Calculated properties

| Compound | Symmetry | System | Method | Remark | Result |
|---|---|---|---|---|---|
| AuGa2 | - | (111)-oriented film, ≈10 Å thick, Ga → In substitution at the outermost Ga sites | DFT-LDA | - | density of states within about 0.2 eV of the Fermi energy 0.442 states/eV per atom |
| Zr3Co3ZnHg2 | Amm2 | - | DFT (PBEsol) | - | crystal density 10.44 g/cm³; mean distance to the closest neighbouring atom 2.559 Å; a 3.342 Å; b lattice parameter 12.14 Å; c lattice constant 7.189 Å; average bond length from Zn to its 12 closest atoms 2.801 Å |
| (010) ordered Mg0.5Hg0.5S surface | Pmc21, orthorhombic | 7.0 Å thick | SevenNet-0+D3(BJ) (machine-learned potential) | - | surface energy per unit area 0.33 J/m² |
| Na2PdCl6 | - | ultrathin sheet | HSE06 hybrid DFT | - | theoretical largest spacing between adjacent energy levels near the Fermi level 3.110 eV; theoretical energy separation between the highest filled and lowest empty states 3.110 eV |
| K2CaMgAs2 | P-4m2, tetragonal | Se replacing As, 1/8 substitution | DFT-LDA | - | theoretical largest spacing between adjacent energy levels near the Fermi level 0.851 eV; theoretical energy separation between the highest filled and lowest empty states 0.000 eV |
| YCuMoWO8 | P1, triclinic | - | DFT (PBEsol) | doubtful: two programs disagree under PBEsol | reflectance R at λ = 589 nm 17.99 %; absorption index k at 589 nm 0.778 |
| Mg2Sc3Ni2 | - | (110)-oriented film, ~11 Å thick, indexed on the ordered crystal's axes | DFT (PBEsol) | - | a 3.373 Å; b lattice parameter 10.93 Å; mean distance to the closest neighbouring atom 2.619 Å; vertical distance between the top and bottom atoms 10.18 Å |
| ReCl3 | R-3m, rhombohedral | S replacing Cl (site 3 of 3), 1/18 substitution | HISS | doubtful: the cells may be in different spin or electronic states, so their differences needn't come from the stated change | theoretical largest spacing between adjacent energy levels near the Fermi level 1.850 eV; theoretical energy separation between the highest filled and lowest empty states 1.850 eV; largest atomic spin magnetic moment 0.930 μB |